Calculated properties

GGA-PBEsol run on tetragonal (P42/nmc) ZrO2 with Lu on 6.25% of the cation sites and Nb on 6.25% of the cation sites, stress-free, one quasi-random Zr28Lu2Nb2O64 cell (remark: not checked against measurements) finished: shortest edge of the pseudocubic cell = 5.070 Å, middle edge of the pseudocubic cell = 5.084 Å, longest edge of the pseudocubic cell = 5.176 Å
DFT-LDA run on P42/nmc La:ZrO₂ (12.5% La on the cation sublattice, 3.12% compensating V_O on the O sublattice, dopants filling adjacent (010) cation planes in sequence, indexed in the polar-phase cell), stress-free, Zr28La4O62 cell (remark: not checked against measurements; the tetragonal cell is distorted, and is tetragonal only on average) finished: shortest edge of the pseudocubic cell = 5.108 Å, middle edge of the pseudocubic cell = 5.126 Å, longest edge of the pseudocubic cell = 5.141 Å
DFT-LDA run on P21/c-phase Hf₀.₅Zr₀.₅O₂ with 12.5% of cation sites La, 6.25% of cation sites Ce and 3.12% of O sites vacant to compensate charge, stress-free, one quasi-random Hf13Zr13La4Ce2O62 cell (remark: not checked against measurements) finished: shortest edge of the pseudocubic cell = 5.170 Å, middle edge of the pseudocubic cell = 5.225 Å, longest edge of the pseudocubic cell = 5.294 Å
r2SCAN+rVV10 run on P21/c-phase ZrO₂ with 12.5% of cation sites Al, 6.25% of cation sites Si and 3.12% of O sites vacant to compensate charge, stress-free, one quasi-random Zr26Al4Si2O62 cell (remark: not checked against measurements) finished: shortest edge of the pseudocubic cell = 5.095 Å, middle edge of the pseudocubic cell = 5.096 Å, longest edge of the pseudocubic cell = 5.297 Å
r²SCAN run on lanthanum–aluminum co-doped tetragonal Hf₀.₅Zr₀.₅O₂ (P42/nmc), on 6.25% and 6.25% of cation sites respectively, with 3.12% of O sites vacant as compensation, stress-free, one quasi-random Hf14Zr14La2Al2O62 cell (remark: not checked against measurements; the tetragonal cell is distorted, and is tetragonal only on average) finished: shortest edge of the pseudocubic cell = 5.123 Å, middle edge of the pseudocubic cell = 5.134 Å, longest edge of the pseudocubic cell = 5.170 Å
r2SCAN+rVV10 run on tetragonal (P42/nmc) Hf0.75Zr0.25O2 with La on 12.5% of the cation sites and compensating vacancies on 3.12% of the O sites, stress-free, one quasi-random Hf21Zr7La4O62 cell (remark: not checked against measurements; the tetragonal cell is distorted, and is tetragonal only on average; nearer to cubic than to tetragonal) finished: shortest edge of the pseudocubic cell = 5.146 Å, middle edge of the pseudocubic cell = 5.161 Å, longest edge of the pseudocubic cell = 5.166 Å
r2SCAN+rVV10 run on Hf₀.₅Zr₀.₅O₂ (monoclinic, P21/c), clamped to the polar phase's (011) plane at +2% biaxial strain, in its own lowest orientation, one quasi-random Hf16Zr16O64 cell (remark: not checked against measurements) finished: shortest edge of the pseudocubic cell = 4.917 Å, middle edge of the pseudocubic cell = 5.030 Å, longest edge of the pseudocubic cell = 5.355 Å
DFT-LDA run on ZrO₂ with the monoclinic P21/c structure and dual cation substitution by Y (12.5%) and Nb (12.5%), stress-free, one quasi-random Zr24Y4Nb4O64 cell (remark: not checked against measurements) finished: shortest edge of the pseudocubic cell = 5.091 Å, middle edge of the pseudocubic cell = 5.198 Å, longest edge of the pseudocubic cell = 5.236 Å